DFT results

Calculations on the reaction Ta-O + H2 → Ta-H + H-O of one molecule with one Ta-O bond in amorphous Ta2O5 (at one 2.02 Å bond picked as typical, with the attacked Ta bonded to 6 O, and the leaving O to 2 Ta at an angle of 167° to the bond, with the molecule beside it, before it reacts) with r2SCAN+rVV10 (remark: a learned potential made the glass) yield a partial charge of the attacked tantalum from Bader analysis of 2.99 e, a Bader charge of the leaving oxygen of -1.13 e, an atoms-in-molecules (AIM) net charge of the molecule's attacking hydrogen of 0.01 e and a net Bader charge on the transferring H of -0.01 e.